r2SCAN predicts that interstitial Br in IrSi [Pnma] (another low site, Br next to 4 Ir and 5 Si, host Si/Ir displaced off the lattice sites, 1.07 Å from the nearest ideal Ir site) (remark: not checked against measurements; the lowest interstitial has a host atom off its site, which may take a high barrier to reach; the small cell strains the interstitial, raising its energy) has a ZPE-uncorrected site energy measured from the r2SCAN-preferred bromine site (coordination of 6 Ir and 3 Si, host silicon displaced off the lattice sites) of 0.06 eV.